compound, system, functional, remark, stable charge state at the a-La₂O₃ VBM [e], q at E_F = E_CBM of amorphous La₂O₃ [e]
V_O + F near the interface of a-La₂O₃ on a-SiO₂, "d_int = 3.1 Å (in a-La₂O₃, from interface #1)", r²SCAN, one site in one model; shallow levels aren't counted, 1, -1